In2GaAlSb3As (space group P1) by mBJ -> calculated electronic band gap 0.80 eV